| Formula | Case | Functional | Remark | E<sub>TS</sub> − E<sub>IS</sub>, with the reactants adsorbed separately as the initial state [eV] |
|---|---|---|---|---|
| Langmuir–Hinshelwood step Mo(CO)6* + O* → Mo(CO)5* + CO2* on the (321) surface of Mo precovered with 10.8 O per nm² | 1.67 nm² cell | RPBE//rev-vdW-DF2 | an adsorbed state may be short-lived; the barrier may be too high, as the path starts above the reactants' lowest state | 4.87 |